Simulation summary

At the BEEF-vdW level, the (110) facet of AgCu3 (P4/mmm, no. 123) (11.4 Å thick film) shows a calculated band gap of 0.00 eV.
At the B3LYP level, In5Ga2PSb6 (R3m, no. 160) shows a calculated widest gap near the Fermi level of 0.226 eV and a calculated gap between filled and empty levels of 0.226 eV.